Calculations on the rhenium–vacancy pair moving on the molybdenum sublattice in Mo (molybdenum) [Im-3m, cubic] (path: the lowest for long-range travel) with RPBE (remark: a rival form or path lies close; the same calculation in PBEsol missed its lab check) yield a lowest principal value of the elastic dipole difference, saddle point minus orientation-averaged ground state (positive = expansive) of -1.8 eV, a middle eigenvalue of ΔP = P_saddle − ⟨P_ground state⟩, with ⟨ ⟩ the average over orientations (positive for lattice expansion) of 1.5 eV and a largest principal value of the saddle-point elastic dipole tensor relative to the orientationally averaged ground-state dipole tensor (positive for lattice expansion) of 1.5 eV.
With rev-vdW-DF2//r2SCAN+rVV10, we obtain for BrF3 adsorbed on the hydroxylated (0001) surface of α-Al2O3, with 15.3 bridging OH groups per nm² (adsorbed as the whole molecule, 0.73 per square nanometre) (remark: not checked against measurements) an Ead (negative values indicate attraction to the surface) of -1.53 eV.
With DD-RSH-CAM, we obtain for tin-site rhenium in tetragonal tin monoxide a shortest Re–O bond length, q = +1 of 1.99 Å, a displacement of Re from the lattice site in charge state +1 of 0.65 Å, a shortest Re–O bond length, q = 0 of 2.00 Å and a displacement of Re from the lattice site in charge state 0 of 0.68 Å.
Calculations on a Zn atom (bonded to 4 O; 3.74 Å from the defect) at an O vacancy (charge 0; the missing O was bonded to 3 In; nearest metals In at 1.6 Å, In at 2.0 Å, In at 2.3 Å, In at 3.6 Å and In at 3.6 Å) in amorphous In-Zn oxide (In:Zn = 2:1) with r2SCAN meta-GGA (remark: such values missed their lab check; a learned potential made the glass; it may ionize in a larger cell) yield a ⁶⁷Zn NQCC (C_Q) of -17.8 MHz and an asymmetry parameter η of the electric field gradient tensor of 0.60.
Calculations on Cl2 on hydroxylated monoclinic HfO2(-111) with 2.3 terminal and 2.3 bridging OH per nm² (adsorbed as the whole molecule, 0.76 per square nanometre) with r2SCAN+rVV10 yield a Q_Bader(adsorbate), net of -0.15 e and a ΔE_vac on adsorption of 0.18 eV.
With ωB97M-V//r2SCAN+rVV10 with a CCSD(T) cluster correction, we obtain for the etch step (*CH2)2(*O)SiF + HCl(g) → (*CH2)(*O)SiClF + *CH3 (HCl breaking the Si-C back bond; CH2 in place of two of the site's O neighbours) on hydroxylated (101) surface of α-cristobalite SiO2 with 4.9 single silanol groups nm⁻² (surface area of 1.63 nm² per cell) (remark: r2SCAN+rVV10 missed its lab check on barriers) an Ea from the adsorbed state of 2.23 eV, an energy of the TS referenced to the separated reactants of 1.78 eV and an activation energy of the reverse reaction of 1.76 eV.
Calculations on an isolated pair of neutral Zr and Lu atoms (lowest electronic state found) with scalar-relativistic r2SCAN yield a HOMO energy at 2.4 Å of -3.42 eV.
With ωB97X-D3(BJ), we obtain for an intermediate of the gas-phase ligand exchange Al(CH3CH(CH3)O)(CH3)2 + BH3 → AlH(CH3)2 + BH2OCH(CH3)2 (singlet, with both the old and the new bonds) an Al–O distance (bond broken in the reaction) of 1.82 Å, a MBO(Al–O) for the bond broken during the reaction of 0.68, a B–H distance (bond broken in the reaction) of 1.30 Å, a MBO(B–H) for the bond broken during the reaction of 0.60, an Al–H distance (bond formed in the reaction) of 1.79 Å and an Al-H Mayer bond order (bond formed by the reaction) of 0.38.